First-principles data

Calculations on a freestanding (111)-oriented nonpolar Pbcn HfO2 thin film with a thickness of 5 cation layers (indexed on a 4.9 × 5.7 × 5.2 Å cell, at -3% biaxial strain, bare) with r2SCAN+rVV10 (remark: not checked against measurements; the film left that phase as it relaxed, and what it became depends on the search) yield a mean cation–O bond length for 2-coordinate O at the surface of 2.00 angstrom, a mean Bader charge of 2-coordinate oxygen at the surface of -1.27 e, a mean cation–O bond length for 3-coordinate O at the surface of 2.14 angstrom, a mean Bader charge of 3-coordinate oxygen at the surface of -1.34 e, a mean cation–O bond length for 4-coordinate O at the surface of 2.21 angstrom and a mean Bader charge of 4-coordinate oxygen at the surface of -1.34 e.
Calculations on a slab model of the monoclinic ZrO2 (110) surface (P21/c, free-standing, 8 cation layers) (1×2 cell, bare) with r2SCAN+rVV10 (remark: not checked against measurements) yield a mean cation–O bond length for 2-coordinate O at the surface of 1.99 angstrom, a mean Bader charge of 2-coordinate oxygen at the surface of -1.25 e, a mean cation–O bond length for 3-coordinate O at the surface of 2.12 angstrom and a mean Bader charge of 3-coordinate oxygen at the surface of -1.32 e.